[DFT-r2SCAN] titanium monohydride (TiH) (Fm-3m): near-Fermi-level density of states (DOS, window half-width ≈ 0.4 eV) = 0.745 states/eV per atom
[DFT-r2SCAN] cadmium diphosphide (CdP2) (I4122): highest Γ-point phonon frequency of the simulation cell = 445.8 cm⁻¹
[DFT-PBEsol] MoGeSi (C2/m): Debye temperature derived from elastic moduli = 629.1 K
[PET-OMat-S (machine-learned potential)] ZrTiSi4 (Amm2), neutral Si vacancy defect (Vac_{Si}) (site 4 of 4), 54-atom cell, from the pure elements: ΔEf = 1.5 eV
[MACE-MPA-0 (machine-learned potential)] CuPt-ordered Ga2PAs (R3m), (11-20) surface, 6.0 Å film: surface energy σ = 0.6 J/m2
[DFT-PBE] hafnium(IV) silicate (HfSiO4) (F-43m), (110) surface plane, 8.7 Å film (remark: doubtful: it includes the strain energy of another functional's geometry): surface energy σ = 1.6 J/m2
[PBE+D3(BJ)] tantalum disulphide (TaS2) (R-3m), atomically thin sheet, 5 layers: cleaving energy = 0.6 J/m2
[SevenNet-0 (machine-learned potential)] Ba3SrBiSb (Imm2): volume per atom = 44 Å3/atom